| compound | space group | system | theory | remark | A(¹¹⁹Sn) principal value (smallest in magnitude) [MHz] | intermediate-magnitude principal value of the ¹¹⁹Sn hyperfine tensor [MHz] | tin-119 hyperfine tensor eigenvalue with the largest absolute value [MHz] |
|---|---|---|---|---|---|---|---|
| rutile tin(IV) oxide | P4_2/mnm | Sn vacancy, charge -2, spin 1, about Ci symmetry, nucleus: Sn with 6 O at 2.04 to 2.07 Å, 3.96 Å from the atom with the most spin, mean of 2 alike | HSE06 | this charge is never the stable one; the isotropic part lacks core polarization | 9.26 | 9.86 | 10.0 |